Simulation summary

compound & case & theory & remark & result \\
\hline
benzotriazole adsorbed on bare NiSi(010), in the setting Pnma, whose b is the shortest axis & molecular adsorbate, areal density 0.89 nm⁻² & rev-vdW-DF2 & not checked against measurements; may include a relaxation of the slab itself; the thin slab distorts; the surface is metastable, as it has a lower form & adsorption energy (negative if bound) -1.74 eV \\
F adatom on clean amorphous HfO$_{2}$ & 0.84 adsorbates per nm² & rev-vdW-DF2//r2SCAN+rVV10 & not checked against measurements; one small patch, and a learned potential made the glass & adsorption energy (negative if bound) -3.37 eV; adsorption energy using one-half the total energy of free F$_{2}$ as the zero -2.19 eV \\
atomic I adsorbed on α-cristobalite SiO2(101) with 4.9 single silanols per nm² & 0.61 adsorbates per nm² & r2SCAN+rVV10 & this method missed its lab check & adsorption energy (negative if bound) -0.37 eV; adsorption energy using one-half the total energy of free I2 as the zero 0.67 eV \\
MgCp2 adsorbed on 4H-SiC(0001), with one OH on each top Si atom & coverage 1.02 per nm², intact & r2SCAN+rVV10 & not checked against measurements; an idealized termination & adsorption energy (negative if bound) -0.50 eV \\
W(NtBu)2(NMe2)2 adsorbed on fluorinated α-Al2O3(0001), with 15.3 bridging F per nm² & molecular adsorbate, areal density 0.73 nm⁻² & RPBE-D3//r2SCAN+rVV10 & not checked against measurements & adsorption energy (negative if bound) -0.76 eV \\
Cr(CO)$_{6}$ on an otherwise clean W(110) surface & molecular adsorbate, areal density 0.88 nm⁻² & vdW-DF2 & the same calculation in r2SCAN+rVV10 missed its lab check; at best metastable, as a reacted form is lower in r2SCAN+rVV10 & adsorption energy (negative if bound) -1.72 eV \\
GeCl$_{4}$ adsorbed on H-terminated Si(100)-(2×1) with one H per dimer atom & molecular adsorbate, areal density 0.85 nm⁻² & ωB97M-V//r2SCAN+rVV10 & not checked against measurements; at best metastable, as a reacted form is lower in r2SCAN+rVV10 & adsorption energy (negative if bound) -0.44 eV \\
RuCpEt(CO)2 adsorbed on Si0.5Ge0.5(100)-(2×1), with one H on each dimer atom & molecular adsorbate, areal density 0.82 nm⁻² & r2SCAN+rVV10 & not checked against measurements; one random arrangement of the alloy & adsorption energy (negative if bound) -0.54 eV \\
SiH2(NMe2)2 adsorbed on hydroxylated monoclinic ZrO2(-111), with 4.5 bridging OH per nm² & coverage 0.75 per nm², intact & rev-vdW-DF2//r2SCAN+rVV10 & not checked against measurements; a bond of the surface opens & adsorption energy (negative if bound) -1.42 eV \\
Ta(NtBu)(NEt2)3 adsorbed on amorphous Si3N4 with 4.3 NH2 and 4.3 NH per nm² & coverage 0.43 per nm², intact & RPBE-D3//r2SCAN+rVV10 & not checked against measurements; one small patch, and a learned potential made the glass; the surface is metastable, as it has a lower form & adsorption energy (negative if bound) -1.24 eV \\
TiCl$_{4}$ on unpassivated MgO(100) & molecular adsorbate, areal density 0.71 nm⁻² & RPBE-D3//r2SCAN+rVV10 & not checked against measurements; a bond of the surface opens & adsorption energy (negative if bound) -2.06 eV \\
GaCl$_{3}$ on unpassivated NiAl(110) & molecular adsorbate, areal density 1.08 nm⁻² & r2SCAN+rVV10 & this method missed its lab check; counts from the monomer, though the vapour can be largely dimers; at best metastable, as a reacted form is lower in r2SCAN+rVV10 & adsorption energy (negative if bound) -2.18 eV \\
EtOH adsorbed on Ru(0001), with a full layer of H in fcc hollows & molecular adsorbate, areal density 0.99 nm⁻² & rev-vdW-DF2 & not checked against measurements & adsorption energy (negative if bound) -0.32 eV \\
adsorbed MoOCl$_{4}$ on Mo(321) with preadsorbed O at 10.8 atoms/nm² & simulation cell of 1.11 nm² in the surface plane & r2SCAN+rVV10//rev-vdW-DF2 & the same calculation in rev-vdW-DF2 missed its lab check on clean surfaces; the layer rearranges into a higher form than its reference, and a lower one may exist; it may split as it lands & adsorption energy E$_{ads}$ (negative = bound) -3.86 eV; adsorption energy difference from the bare surface (positive if weaker) 3.73 eV \\
adsorbed (CH3)3In on a bare TiN(100) surface & molecular adsorbate, areal density 0.86 nm⁻² & RPA@PBEsol//r2SCAN+rVV10 & not checked against measurements & adsorption energy (negative if bound) -1.19 eV \\
O on H-saturated Ge(100)-2×1 (one H per dimer atom) & 0.78 adsorbates per nm² & r2SCAN+rVV10 & not checked against measurements; at best metastable, as a reacted form is lower in r2SCAN+rVV10; a bond of the surface opens & adsorption energy (negative if bound) -5.31 eV; adsorption energy using one-half the total energy of free O$_{2}$ as the zero -2.48 eV \\
HCHO adsorbed on Ir(111) with a precoverage of 3.9 CH nm⁻² & simulation cell of 1.03 nm² in the surface plane & optB88-vdW//rev-vdW-DF2 & the same calculation in rev-vdW-DF2 missed its lab check on clean surfaces & adsorption energy E$_{ads}$ (negative = bound) -0.83 eV \\
octafluorocyclobutane adsorbed on a free monolayer of WSe2 & molecular adsorbate, areal density 0.66 nm⁻² & ωB97M-V//r2SCAN+rVV10 & not checked against measurements & adsorption energy (negative if bound) -0.38 eV \\
SiH$_{4}$ on GaN(0001) with 75% of top Ga sites capped by OH and 25% by H$_{2}$O & molecular adsorbate, areal density 0.95 nm⁻² & RPA@PBEsol//r2SCAN+rVV10 & not checked against measurements; the slab has an unscreened polarization field; the surface is metastable, as it has a lower form; at best metastable, as a reacted form is lower in r2SCAN+rVV10 & adsorption energy (negative if bound) -0.14 eV \\